DFT results

Crystal & Space group & Functional & Remark & ω$_{max}$(Γ) [cm-1] \\
\hline
BeCdSn$_{2}$As$_{4}$ & #82 & DFT (r2SCAN) & without LO-TO splitting & 473 \\